DFT results

We ran RPBE//rev-vdW-DF2 on MoO₂Br₂(a) → MoO₂Br(a) + Br(a) on the Mo(110) surface with a preadsorbed bromine density of 5.3 atoms/nm² (supercell area of 1.12 nm²) (remark: the layer rearranges into a higher form than its reference, and a lower one may exist; the barrier may be too high, as the path starts above the reactants' lowest state) and found that its activation energy from the adsorbed reactant is 0.26 eV.